First-principles data

| compound | space group | case | functional | remark | result | lab value |
|---|---|---|---|---|---|---|
| monoclinic Ir8Fe3 | C2/m | +3.38% shear deformation between [001] and [010] | DFT-HSE06 | - | N(E) within ~0.4 eV of EF 0.484 states/eV per atom; near-EF spin polarization 4.92 %; largest atomic spin magnetic moment 3.515 μ_B | - |
| monoclinic Cd3S2Te | Cm | - | PET-OMat-S (machine-learned potential) | - | cell volume per atom 29.3 Å³ per atom | - |
| Y3Pd2Mg4 | C2/m | - | DFT-r2SCAN | - | cell volume per atom 23.8 Å³ per atom | - |
| Co5CuTi6 | Cmmm | -1% biaxial strain in the (100) plane | DFT-r2SCAN | doubtful | E_strain 2.519 meV per atom; mean biaxial stress (tension positive) -3.022 GPa | - |
| rhombohedral Al6SbAs5 | R3 | - | MACE-MPA-0 (machine-learned potential) | - | cell volume per atom 24.3 Å³ per atom | - |
| monoclinic Ta4Zr4SiGe3 | Pm | - | BLYP | doubtful: it includes the strain energy of another functional's geometry | ΔEf -0.50 eV/atom | - |
| A7 Sb | - | +4.5% shear deformation between [11-20] and [0001] | rev-vdW-DF2 | - | E_strain 6.553 meV per atom; shearing stress (τ) 1.547 GPa | - |
| Fe6InGe | P4/mmm | +3% shear strain between [110] and [001] | DFT-HSE06 | doubtful: it relaxed to a cell whose proportions differ from the given one's by over 8% | N(E) within ~0.2 eV of EF 0.416 states/eV per atom; near-EF spin polarization -49.95 %; largest atomic spin magnetic moment 3.179 μ_B; E_strain 3.763 meV per atom; shearing stress (τ) 2.865 GPa | - |
| hexagonal NiMnGe | P6_3/mmc | - | DFT-r2SCAN | doubtful | cell volume per atom 13.1 Å³ per atom | - |
| trigonal RhTeBr | P3m1 | - | rev-vdW-DF2 | - | ΔEf -0.53 eV/atom | - |
| Ga2Al4P5As | P3m1 | -4.5% biaxial strain in the (0001) plane | r2SCAN+D3(BJ) | - | theoretical lowest direct bandgap 2.279 eV | - |
| trigonal CaBa3Ge2O8 | P-3m1 | - | DFT-r2SCAN | doubtful | orientationally averaged effective hole mass (harmonic average) 3.084 mₑ | - |
| cubic MoScBa2O6 | Fm-3m | - | DFT-r2SCAN | - | reflectivity R(λ = 589 nm) 9.763 %; index of refraction at 589 nm 1.909; extinction coefficient at 589 nm 0.022; index of refraction at 193 nm 2.670; extinction coefficient at 193 nm 0.622 | - |
| tetragonal SnZrSr2O6 | P4/mmm | - | GW (G₀W₀@HSE06) | - | theoretical lowest direct bandgap 5.522 eV; 50th-percentile optical transition energy 11.26 eV | - |
| Ca2TiSnPN3 | Pm | +2.4% biaxial strain in the (001) plane | DFT-PBEsol | - | E_strain 9.464 meV per atom; mean biaxial stress (tension positive) 4.249 GPa | - |
| tetragonal IrMn3 | I4/mmm | - | optB88-vdW | - | theoretical electronic band gap 0.00 eV | IrMn3 (L12 (AuCu3 type), Pm-3m): band gap 0 eV (metallic, no gap) |